Computed values

Crystal; Case; Theory; Remark; Gain in potential energy (at 14.8 fs) [eV]; Gain in potential energy (at 28.3 fs) [eV]; Gain in potential energy (at 46.3 fs) [eV]; Gain in potential energy (at 64.3 fs) [eV]; Gain in potential energy (at 85.3 fs) [eV]; Gain in potential energy (at 112.3 fs) [eV]
a-HfO₂ with OH at 6.7 per 100 Å²; recoil ejection of Hf(OH) from the surface, 14.71 eV of recoil energy imparted along the outward normal to the entire Hf(OH) moiety, attached via 6 Hf–O bonds with its Hf lying 2.22 Å beneath the topmost atom, 1.19 nm² simulation cell, 0 K, single run; r²SCAN molecular dynamics; "may be off, as the trajectory didn't conserve energy well; a learned potential made the glass"; 1.61; 2.94; 4.12; 6.22; 7.54; 8.07